Compound & Space group & Method & Result & measured \\
\hline
SrAl2O4 & P6122 & r2SCAN meta-GGA & B/G 2.09; longitudinal sound velocity 6.65 km s⁻¹; v$_{t}$ 3.59 km s⁻¹; Debye-averaged speed of sound 4.01 km s⁻¹; Debye temperature θ$_{D}$ 499 K; minimal lattice thermal conductivity (k$_{min}$) 1.3 W m-1 K-1 & - \\
CaCoPoO$_{5}$ & C2/c & r²SCAN+U & formation energy per atom -1.61 eV per atom & - \\
Sc$_{2}$NiRh$_{3}$ & R$\bar{3}$m & r2SCAN meta-GGA & elastic stiffness constant C$_{11}$ 301 GPa; elastic stiffness constant C$_{12}$ 132 GPa; elastic stiffness constant C$_{13}$ 115 GPa; elastic stiffness constant C$_{33}$ 304 GPa; elastic stiffness constant C$_{44}$ 60.5 GPa; elastic stiffness constant C$_{14}$ 16.2 GPa & - \\
UNSe & P4/nmm & HSE06 hybrid DFT & computed bandgap 0.00 eV & - \\
GaCl$_{2}$F & Pnna & HSE06 hybrid DFT & computed smallest valence-to-conduction band separation at the same k-point 5.39 eV; computed fundamental gap including spin–orbit effects 5.37 eV & - \\
BiBO$_{3}$ & P2$_{1}$/c & r2SCAN meta-GGA & elastic stiffness constant C$_{46}$ -24.1 GPa & - \\
KCoVS$_{3}$ & P2$_{1}$/m & HSE06 hybrid DFT & computed smallest valence-to-conduction band separation at the same k-point 1.63 eV & - \\
Rb3Mg2Br2Cl5 & I4/mmm & r²SCAN+rVV10 & conduction-band effective mass 0.42 m_0 & - \\
MnSnO$_{3}$ & C2/c & r²SCAN+U & conduction-band effective mass 0.34 m_0 & - \\
Ca$_{3}$Ni$_{6}$As$_{5}$ & Pmmn & r2SCAN meta-GGA & worst-axis ρ$_{0λ}$ 32.3 ×10⁻¹⁶ Ω m² & - \\
Hg$_{2}$In$_{2}$PaI$_{6}$ & C2/m & r²SCAN+rVV10 & electron mass in a direction 8° away from the perpendicular to the b–c plane 10 m_0; electron effective mass m$_{e}$* at 8° from c 19 m_0 & - \\
ordered Y$_{2}$CSe$_{0.5}$S$_{0.5}$ & P$\bar{6}$m2 & r2SCAN meta-GGA & average net Bader charge per Y atom 1.87 e; average net Bader charge per C atom -2.30 e; average net Bader charge per Se atom -1.41 e; average net Bader charge per S atom -1.47 e & - \\
AlAs & P4$_{2}$/mnm & r²SCAN shifted to the HSE06 gap & real part of the refractive index at 589 nm with the electric field perpendicular to c 3.08; refractive index for 589 nm light polarised parallel to the c-axis 2.99 & AlAs (F-43m): refractive index = 2.97 (at 900 nm); AlAs (zincblende, F-43m): refractive index = 3.178 (298 K, at band-gap photon energy) \\
Ti$_{3}$O & Cmmm & r2SCAN meta-GGA & average net Bader charge per Ti atom 0.50 e; average net Bader charge per O atom -1.49 e & - \\
YbMgTl$_{2}$ & Fm$\bar{3}$m & r2SCAN meta-GGA & per-atom electron population of the occupied Tl(6p) states 2.2; centroid of the occupied Tl 6p PDOS (E$_{F}$ = 0) -2.35 eV & - \\
K2SrHfTe4 & P2/m & r²SCAN+rVV10 shifted to the HSE06 gap & computed absorption edge offset above E$_{g}$ 0.12 eV; lowest photon energy with direct absorption coefficient α$_{dir}$ ≥ 10 μm⁻¹ 2.46 eV; α at 589 nm (direct transitions only) 1.0 per μm; ideal solar cell efficiency for a 0.5 μm thick absorber with direct absorption only 24.5 % & - \\